According to hybrid DFT (HSE06), In2CuAgS4 (I-42m) has a calculated E_g^dir of 1.15 eV, a density of 4.77 g/cm^3 and a formation energy ΔE_cp relative to the most competing phases of 9 meV/atom.
At the DFT (r2SCAN) level, the (10-11) surface of AlIr2O6 (P321) shows a surface energy γ of 2.0 J/m^2.